Simulation summary

| Crystal | System | Functional | Remark | Integral reaction energy at this coverage, averaged from zero coverage [eV] |
|---|---|---|---|---|
| bare Al(110) following bromine adsorption, 8.9 × 10¹⁴ cm⁻² Br added | reaction Br(g) → Br(surface), lateral cell area of 0.90 nm² | r2SCAN+rVV10 | this method missed its lab check; a rebuilt layer, which a real surface needn't reach | -3.24 |